Calculated properties

crystal & space group & system & theory & remark & trap level E$_{t}$ − E$_{v}$ (2+/3+) [eV] & trap depth E$_{c}$ − E$_{t}$ (2+/3+) [eV] & trap level E$_{t}$ − E$_{v}$ (+/2+) [eV] & trap depth E$_{c}$ − E$_{t}$ (+/2+) [eV] & trap level E$_{t}$ − E$_{v}$ (0/+) [eV] & trap depth E$_{c}$ − E$_{t}$ (0/+) [eV] \\
\hline
Al$_{2}$InP$_{3}$ & Cc, No. 9 & Al$_{i}$ defect & HSE06 & further charges may be stable & 1.18 & 1.14 & 1.55 & 0.77 & 2.28 & 0.04 \\